DFT (PBEsol) predicts that diffusion of the pair of substitutional Ni and a vacancy on Al sites along the Σ3 (111)[1-10] symmetric tilt grain boundary in CsCl-type IrAl (remark: not checked against measurements) has a segregation energy from the same defect in bulk IrAl (negative if bound) of 2.44 eV.